Compound, Space group, lab value, Theory, Result
CaGeO3 perovskite, Pnma, density 5.17 g/cm³ (perovskite), r2SCAN, density 5.15 g/cm³; energy above competing phases 65 meV/atom; cohesive energy 5.37 eV/atom
La2TeI2, R-3m, -, rev-vdW-DF2, density 5.73 g/cm³; energy above competing phases -1 meV/atom; states at Fermi level 0.56 per eV per atom
BaOs2Si2, I4/mmm, -, r2SCAN, density 9.30 g/cm³; cohesive energy 5.99 eV/atom; states at Fermi level 0.385 per eV per atom
Na2Ce2RhAs3, P63/mmc, -, r2SCAN+rVV10, density 5.87 g/cm³; energy above competing phases 93 meV/atom; cohesive energy 4.28 eV/atom
LaEr2S3F3, P4/nmm, -, r2SCAN, density 6.88 g/cm³; energy above competing phases 39 meV/atom
Y2WO6, P-421m, Y2WO6 (P21/m): density 6630 kg/m³, r2SCAN, density 6.52 g/cm³; cohesive energy 6.98 eV/atom
CaBe2N2, I4/mcm, -, r2SCAN, density 2.73 g/cm³; energy above competing phases -92 meV/atom; cohesive energy 5.13 eV/atom
SrZrTeO6, P312, -, r2SCAN+rVV10, density 5.06 g/cm³; energy above competing phases 32 meV/atom; cohesive energy 5.64 eV/atom